Pd2Au3 (Cmcm) by r²SCAN -> DOS at E$_{F}$ 0.28 per eV per atom
LaMg$_{4}$Ag$_{5}$ (P4/mmm, no. 123) by r²SCAN -> Drude plasma frequency 5.93 eV, Fermi-surface rms average of v$_{F}$ 7.57 ×10⁵ m/s, ρλ 11.5 ×10⁻¹⁶ Ω m², minimum unscreened plasma frequency 4.70 eV, largest intraband plasma frequency 6.46 eV, product of resistivity and electron mean free path along the most favourable axis 9.87 ×10⁻¹⁶ Ω m²
Mg$_{5}$CdO$_{6}$ (C2/m, no. 12) by r²SCAN -> m$_{e}$* (23° from a*) 0.35 m_0, electron effective mass along b 0.35 m_0, electron mass 23° off the c-axis 0.35 m_0
Sc$_{2}$Pt$_{2}$Al (C2/c, no. 15) by r²SCAN -> hyperbolic window width 0.00 eV, ⟨ε$_{2}$^inter⟩ (800–2500 nm) 38
Y$_{2}$Ir$_{3}$PdGe$_{4}$ (P$\bar{4}$m2, no. 115) by r²SCAN -> mean Y Bader volume 15.3 Å³, mean Ir Bader volume 23.2 Å³, mean Pd Bader volume 18.6 Å³, mean Ge Bader volume 15.0 Å³
Gd$_{2}$Fe$_{2}$I (P6$_{3}$/mmc, no. 194) by r²SCAN -> theoretical band gap 0.00 eV
Tl$_{2}$CuPaSe$_{4}$ (P2/m, no. 10) by r²SCAN+rVV10 -> electron effective mass at 8° from the normal to the ab plane 0.92 m_0, electron effective mass along a direction 8° from [100] 2.6 m_0, electron effective mass along b 3.6 m_0
ordered RhIn$_{0.75}$Ga$_{0.25}$ (P4/mmm, no. 123) by r²SCAN -> Drude plasma frequency 4.99 eV, Fermi-surface rms average of v$_{F}$ 7.22 ×10⁵ m/s, ρλ 16.1 ×10⁻¹⁶ Ω m², minimum unscreened plasma frequency 4.79 eV, largest intraband plasma frequency 5.36 eV, product of resistivity and electron mean free path along the most favourable axis 12.6 ×10⁻¹⁶ Ω m²
C$_{7}$H$_{9}$N$_{3}$O (P2$_{1}$/c, no. 14) by r²SCAN+rVV10 -> volume 8.6 Å3/atom
Ba3LuIr2O9 (P63/mmc) by r²SCAN -> number of 5d electrons per iridium atom in filled states 6.5, Ir 5d-band center vs. E$_{F}$ (occupied states) -4.28 eV, number of 2p electrons per oxygen atom in filled states 5.0, O 2p-band center vs. E$_{F}$ (occupied states) -3.62 eV
platinum tribromide (R$\bar{3}$, no. 148) by r²SCAN+rVV10 -> ΔH$_{f}$ -0.32 eV/atom [measured: formation enthalpy -120.9 kJ/mol, or -0.3133 eV/atom (298 K)]
C$_{5}$H$_{6}$BrClN$_{4}$ (C2/c, no. 15) by r²SCAN+rVV10 -> energy separation between the two highest valence bands 0.00 eV